| Formula | Case | Functional | Remark | Average F adsorption energy referenced to gaseous HF less half a H2 molecule, negative if exothermic [eV] |
|---|---|---|---|---|
| Cu(111) covered with a layer of atomic F | F coverage of 5.9 atoms/nm² | rev-vdW-DF2 | this method missed its lab check on pure metals | -0.25 |
| layer of atomic F on the Si-terminated C49-TiSi2(021) surface | axes a < c < b, 4.9 F atoms/nm² | r2SCAN+rVV10 on rescaled rev-vdW-DF2 geometries | the same calculation in rev-vdW-DF2 missed its lab check on pure metals; the real surface would probably be partly covered by its own adatoms | -1.41 |